First-principles data

| Crystal | Symmetry | System | Functional | Result |
|---|---|---|---|---|
| YZrSb2 | R-3m | - | r2SCAN meta-GGA | density of states within about 0.2 eV of the Fermi energy 0.528 states/eV per atom; ⟨vF⟩ 4.895 10⁵ m/s |
| HfRhCuSi2 | I-4m2 | - | HSE12 | density of states within about 0.2 eV of the Fermi energy 0.265 states/eV per atom |
| GaAl3N3P | P3m1 | - | HSE06 hybrid DFT | density of states within about 0.2 eV of the Fermi energy 0.117 states/eV per atom |
| MgTiCu4In2 | P4/mmm | - | HSEsol | density of states within about 0.2 eV of the Fermi energy 0.290 states/eV per atom |
| CuInAg | P2_1/m | - | r2SCAN+SOC | density of states within about 0.2 eV of the Fermi energy 0.232 states/eV per atom |
| hexagonal OsB2 | - | - | WC | density of states within about 0.2 eV of the Fermi energy 0.334 states/eV per atom |
| Hf3TaP4 | P3m1 | - | r2SCAN+rVV10 | density of states within about 0.2 eV of the Fermi energy 0.313 states/eV per atom |
| MgY2Rh2 | Immm | - | r2SCAN+SOC | density of states within about 0.2 eV of the Fermi energy 0.503 states/eV per atom |
| KS8 | I4/mmm | - | GGA-PBEsol | density of states within about 0.2 eV of the Fermi energy 0.518 states/eV per atom |
| Au2Cu2SnSb | I4mm | - | r2SCAN+SOC | density of states within about 0.2 eV of the Fermi energy 0.289 states/eV per atom |
| Hf2TaNbGe2 | Immm | [001]–[010] shear strain: +4.5% | DFT-LDA | density of states within about 0.2 eV of the Fermi energy 0.482 states/eV per atom; total energy per atom referenced to zero strain 8.564 meV atom⁻¹; tangential stress 3.474 GPa |
| W2Cu | P-3m1 | - | r2SCAN meta-GGA | density of states within about 0.2 eV of the Fermi energy 0.648 states/eV per atom; ⟨vF⟩ 4.355 10⁵ m/s; intraband plasma frequency ωp (isotropic average) 5.361 eV; basal-plane Drude plasma energy ħω_p 4.850 eV; unscreened plasma frequency along c 6.260 eV; direction-averaged ρλ 9.670 10⁻¹⁶ Ω m² |